Simulation summary

compound; symmetry; theory; remark; ΔE_mix vs. Fd-3m Ge and Fd-3m Si [meV per atom]
Si7Ge; P-43m; TPSS; doubtful: it includes the strain energy of another functional's geometry; 11.26